Calculated properties

* tetragonal GeSc2Te4 in I-4m2, No. 119: DFT-PBE (remark: doubtful: the gap is so narrow that the bands may be inverted) mean electron effective mass 0.41 electron masses